DFT results

compound & method & remark & activation enthalpy at 298 K (one step) [kJ mol⁻¹] \\
\hline
gas-phase reaction Si(CH3)3(OCH(CH2N(CH3)2)(CH3)) → CH3N(CH3)CH2CHCH2 + Si(CH3)3(OH) & rev-vdW-DF2//PBE0-D3(BJ) & the same calculation in ωB97M-V missed its lab check on main-group barriers & 224.5 \\